First-principles data

Crystal	Symmetry	System	Method	Electron effective mass m* [m_0]
In2TeSe	P-3m1	ultrathin sheet, 2 layers thick	HSE06+D3	0.16